Simulation summary

| crystal | symmetry | system | functional | remark | result |
|---|---|---|---|---|---|
| CuAu-ordered AlGaAs2 | - | aluminum-site rhenium (Re_Al), alloy with an ordered atomic arrangement | DFT-r2SCAN | - | net atomic charge of Re from Bader analysis, defect charge state +2 0.57 e; net atomic charge of Re from Bader analysis, defect charge state +1 0.50 e; net atomic charge of Re from Bader analysis, defect charge state 0 0.41 e; net atomic charge of Re from Bader analysis, defect charge state -1 0.32 e |
| monoclinic HfO2 | - | hafnium-site rhenium (Re_Hf) | DFT-r2SCAN | - | net atomic charge of Re from Bader analysis, defect charge state -5 0.34 e |
| TiZrPb2O6 | R3m | titanium-site rhenium (Re_Ti) | DFT-r2SCAN | this charge state isn't settled | net atomic charge of Re from Bader analysis, defect charge state +3 3.15 e; net atomic charge of Re from Bader analysis, defect charge state +2 2.90 e; net atomic charge of Re from Bader analysis, defect charge state +1 2.63 e; net atomic charge of Re from Bader analysis, defect charge state 0 2.33 e; net atomic charge of Re from Bader analysis, defect charge state -3 1.87 e |